B4PN3 (space group P-43m) / SevenNet-l3i5 (machine-learned potential) / formation energy: -0.62 eV/atom
ordered MoAs1.5P0.5 (space group Cm) / optB88-vdW (remark: doubtful: it includes the strain energy of another functional's geometry) / formation energy: -0.25 eV/atom